First-principles data

compound & symmetry & system & functional & calculated widest gap in the density of states around EF [eV] & calculated occupied-unoccupied gap [eV] \\
\hline
magnesium zinc oxide Mg₃Zn₅O₈ & R3m & - & HSE06 & 2.850 & 2.850 \\
magnesium silver chloride MgAgCl₃ & P-31m & Cu incorporated on the Mg sublattice, 1 in every 6 substituted & PBEsol & 2.211 & 0.118 \\